DFT results

trigonal SrAgCu$_2$Sb$_2$ in P$\bar{3}$m1, No. 164 was studied in HISS, where its calculated bandgap energy equals 0.00 eV.

orthorhombic Hf$_5$ZrAlAs$_2$ in Amm2, No. 38 was studied in DFT (LDA), where its calculated bandgap energy equals 0.00 eV.

The (010) surface of Sr3In4Al2 in C2/m (4.9 Å film) was studied in HISS, where its calculated bandgap energy equals 0.00 eV.

Within HSE12s, tetragonal YZn$_2$Ga$_2$ in P4/nmm, No. 129 is found to have a calculated bandgap energy of 0.00 eV.

Within DFT-HSE06, the (010) surface of Hf3NbCN2 in Imm2 (11.3 Å film) is found to have a calculated bandgap energy of 0.00 eV.

the orthorhombic TiSnSb (0 1 0) surface in Fddd, No. 70 (12.1 Å thick) was studied in HSE12, where its calculated bandgap energy equals 0.00 eV.

the tetragonal V$_3$Cr$_5$ (1 1 0) surface in P4/mmm, No. 123 (8.1 Å thick) was studied in DFT-HSE06, where its calculated bandgap energy equals 0.00 eV.

Within DFT-HSE06, orthorhombic SrY$_3$In$_2$ in Pmc2$_1$, No. 26 is found to have a calculated bandgap energy of 0.00 eV.

Within DFT-HSE06, orthorhombic CsRbS$_2$ in Imm2, No. 44 is found to have a calculated bandgap energy of 2.78 eV.

A (11-20) film of PdSnSe2 (about 8 Å thick (on the ordered crystal's own axes), with Pb for the outermost Sn) was studied in DFT-HSE06, where its calculated bandgap energy equals 0.00 eV.

Within DFT-r2SCAN, monoclinic Sc$_3$SeTe$_2$ in C2/m, No. 12 is found to have a calculated bandgap energy of 0.00 eV.

the LiTiSi$_2$O$_6$ clinopyroxene (0 0 1) surface in C2/c, No. 15 (9.9 Å thick) was studied in DFT-r2SCAN, where its calculated bandgap energy equals 1.03 eV.